DFT results

Ti5MoC2N4 (R3m) | r²SCAN | volume per atom 10 Å³/atom